Computed values

compound; space group; case; functional; remark; result
amorphous InGaZnO4 (cooled at 270 K/ps); -; O atom (bonded to 1 Ga and 3 Zn at 1.87 to 2.43 Å), defect-free, quenched sample 6; LAK on r2SCAN geometries; "such values missed their lab check; a learned potential made the glass"; electric quadrupole coupling constant C_Q of the O-17 nucleus -3.28 MHz
quartz (SiO₂); P3₂21, #154; H-C pair (Hᵢ–C_Si), charge 0, spin 1/2, about C1 symmetry, nucleus: Si with 4 O at 1.61 to 1.65 Å, 2.66 Å from the atom with the most spin; DD-PBE0 on HSE06 geometries; this charge is never the stable one; net unpaired spin inside the atomic Voronoi polyhedron 0.003 electrons